An In atom (bonded to 6 O at 2.08 to 2.29 Å) in amorphous In-Ga-O with In:Ga = 3:1 (defect-free, quenched sample 5) was studied in r2SCAN with semicore states (remark: such values missed their lab check, which had only other elements; a learned potential made the glass), where its quadrupole coupling C_Q of ¹¹⁵In equals 318 MHz.
An In atom (bonded to 6 O; 2.62 Å from the defect) at interstitial H (charge -1; as H on metal; nearest metals In at 1.7 Å, In at 2.2 Å, In at 2.6 Å, In at 2.8 Å and In at 2.9 Å) in amorphous In2O3 was studied in DFT-r2SCAN (remark: such values missed their lab check, which had only other elements; a learned potential made the glass; usually not the lowest form at this charge), where its quadrupole coupling C_Q of ¹¹⁵In equals -200 MHz and its field-gradient asymmetry η equals 0.20.
Within LAK on r2SCAN geometries, an In atom (bonded to 5 O at 2.05 to 2.23 Å) in amorphous In-Zn oxide (In:Zn = 2:1) (defect-free, quenched sample 7) (remark: such values missed their lab check, which had only other elements; a learned potential made the glass) is found to have a quadrupole coupling C_Q of ¹¹⁵In of -151 MHz.
An In atom (bonded to 5 O and 1 H; to 6 O without the defect; 2.29 Å from the defect) at an O vacancy holding two H (charge +2; as one H on metal and a hydroxyl; the missing O was bonded to 3 In; nearest metals In at 2.0 Å, In at 2.3 Å, In at 2.7 Å, Zn at 2.8 Å and In at 3.5 Å) in amorphous In-Zn oxide (In:Zn = 5:1) was studied in DFT-r2SCAN (remark: such values missed their lab check, which had only other elements; a learned potential made the glass), where its quadrupole coupling C_Q of ¹¹⁵In equals -316 MHz and its field-gradient asymmetry η equals 0.31.
An In atom (neighbours O at 2.13, 2.14, 2.19 and 2.23 Å; H at 1.83 Å; nearest metal Ga at 2.96 Å; 1.83 Å from the defect) at an O vacancy holding one H (charge -1; as H on metal; the missing O was bonded to 2 In and 1 Ga; nearest metals Ga at 1.7 Å, In at 1.8 Å, In at 2.2 Å, Ga at 3.1 Å and Ga at 3.4 Å) in amorphous phase of In-Ga-Zn-O with 3:2:1 cation stoichiometry was studied in DFT-r2SCAN (remark: such values missed their lab check, which had only other elements; a learned potential made the glass; it may ionize in a larger cell; metals trap two of the electrons, and in HSE06 such forms are almost never as stable as charge +1), where its quadrupole coupling C_Q of ¹¹⁵In equals -170 MHz and its field-gradient asymmetry η equals 0.85.
Within LAK on r2SCAN geometries, an In atom (bonded to 6 O at 2.07 to 2.48 Å) (the lower in coupling of 2 such) in amorphous In-Ga-Zn oxide (In:Ga:Zn = 10:1:1) (defect-free, quenched sample 6) (remark: such values missed their lab check, which had only other elements; a learned potential made the glass) is found to have a quadrupole coupling C_Q of ¹¹⁵In of 163 MHz.